{"formula": "supported cluster of 3 aluminum atoms on bare β-Si3N4(0001)", "case": "energetically preferred flat adsorption geometry", "xc": "r2SCAN+rVV10", "remark": "the surface is metastable, as it has a lower form", "closest Al···Al contact within the cluster [Å]": 2.64, "d_min to surface N [Å]": 1.81, "Q_Bader of the cluster [e]": 4.07, "net spin magnetisation of the cluster by Hirshfeld partitioning [μB]": 0.8, "cluster–support adhesion energy, E_adh (gas-phase cluster fixed in the adsorbed geometry as reference, positive for binding) [eV]": 10.43}
{"formula": "Al ad-cluster of 6 atoms on Si(111) with full H termination, one H to each top Si atom", "case": "most stable isomer not lying flat on the surface", "xc": "r2SCAN+rVV10", "remark": "the heaped form may be barely stable, or a saddle", "closest Al···Al contact within the cluster [Å]": 2.51, "d_min to surface H [Å]": 1.75, "net spin magnetisation of the cluster by Hirshfeld partitioning [μB]": 0.0, "cluster–support adhesion energy, E_adh (gas-phase cluster fixed in the adsorbed geometry as reference, positive for binding) [eV]": 1.03}
{"formula": "cluster of 4 Al atoms on Ir(111)", "case": "energetically preferred flat adsorption geometry", "xc": "r2SCAN+rVV10", "closest Al···Al contact within the cluster [Å]": 2.74, "d_min to surface Ir [Å]": 2.45, "Q_Bader of the cluster [e]": 5.50, "net spin magnetisation of the cluster by Hirshfeld partitioning [μB]": 0.0, "cluster–support adhesion energy, E_adh (gas-phase cluster fixed in the adsorbed geometry as reference, positive for binding) [eV]": 14.07}